According to r2SCAN, SrScIn in P4/nmm has a Sc quadrupolar coupling magnitude of 12.7 MHz, a highest ν_NQR(Sc) of 2.72 MHz, a principal EFG component Vzz at the In site of 9.90 ×10²¹ V/m², a ηQ(In) of 0.00, an In quadrupolar coupling magnitude of 185 MHz and a highest ν_NQR(In) of 30.8 MHz.
According to r²SCAN+U, Ba3Cr2NbO9 in P-3m1 has a Nb quadrupolar coupling magnitude of 12.0 MHz and a highest ν_NQR(Nb) of 2.01 MHz.
At the r²SCAN+U level, ScGa2MoO6 in C2/c shows a Ga quadrupolar coupling magnitude of 14.4 MHz, a highest ν_NQR(Ga) of 7.71 MHz, a principal EFG component Vzz at the Mo site of -4.27 ×10²¹ V/m², a ηQ(Mo) of 0.34, a Mo quadrupolar coupling magnitude of 2.27 MHz and a highest ν_NQR(Mo) of 0.666 MHz.
At the r²SCAN+rVV10 level, Ba2NiCu in R3m shows a Cu quadrupolar coupling magnitude of 31.2 MHz and a highest ν_NQR(Cu) of 15.6 MHz.
At the r2SCAN level, Cs2RbScF6 in I4/m shows a Rb quadrupolar coupling magnitude of 0.863 MHz, a highest ν_NQR(Rb) of 0.432 MHz, a principal EFG component Vzz at the Sc site of 0.124 ×10²¹ V/m², a ηQ(Sc) of 0.00, a Sc quadrupolar coupling magnitude of 0.659 MHz and a highest ν_NQR(Sc) of 0.141 MHz.
According to r²SCAN+rVV10, LaMgSb3 in Pbcm has a Mg quadrupolar coupling magnitude of 1.76 MHz and a highest ν_NQR(Mg) of 0.479 MHz.
According to r2SCAN, AuInZrS3 in Cmcm has a Zr quadrupolar coupling magnitude of 21.6 MHz and a highest ν_NQR(Zr) of 6.47 MHz.
At the r2SCAN level, MnNi4Ge in C2/m shows a Ge quadrupolar coupling magnitude of 6.56 MHz and a highest ν_NQR(Ge) of 1.08 MHz.
At the r2SCAN level, La2PdAuGe2 in P-6m2 shows a Pd quadrupolar coupling magnitude of 196 MHz and a highest ν_NQR(Pd) of 58.7 MHz.
According to r2SCAN, LiRuF5 in C2/c has a Ru quadrupolar coupling magnitude of 180 MHz and a highest ν_NQR(Ru) of 49.2 MHz.
At the r2SCAN level, SrPt5Ga2 in Immm shows a Ga quadrupolar coupling magnitude of 26.1 MHz and a highest ν_NQR(Ga) of 15.0 MHz.
At the r2SCAN level, ScMgPdPt in P4mm shows a Mg quadrupolar coupling magnitude of 1.01 MHz, a highest ν_NQR(Mg) of 0.303 MHz, a principal EFG component Vzz at the Pd site of -3.22 ×10²¹ V/m², a ηQ(Pd) of 0.00, a Pd quadrupolar coupling magnitude of 51.4 MHz and a highest ν_NQR(Pd) of 15.4 MHz.
According to r2SCAN, Ti6AuIn in Pm-3 has an In quadrupolar coupling magnitude of 2.14 MHz and a highest ν_NQR(In) of 0.343 MHz.
According to r2SCAN, SrLaY2Fe in P4/mmm has a La quadrupolar coupling magnitude of 4.69 MHz, a highest ν_NQR(La) of 1.01 MHz, a principal EFG component Vzz at the Y site of -11.2 ×10²¹ V/m², a ηQ(Y) of 0.10, a principal EFG component Vzz at the Fe site of 2.19 ×10²¹ V/m² and a ηQ(Fe) of 0.00.
According to r²SCAN+U, CaMnO2 in R-3m has a Mn quadrupolar coupling magnitude of 9.26 MHz, a highest ν_NQR(Mn) of 2.77 MHz, a principal EFG component Vzz at the O site of -0.54 ×10²¹ V/m², a ηQ(O) of 0.08, an O quadrupolar coupling magnitude of 0.335 MHz and a highest ν_NQR(O) of 0.101 MHz.
According to r²SCAN+rVV10, RbEuGeS4 in P21 has a Ge quadrupolar coupling magnitude of 12.0 MHz and a highest ν_NQR(Ge) of 1.93 MHz.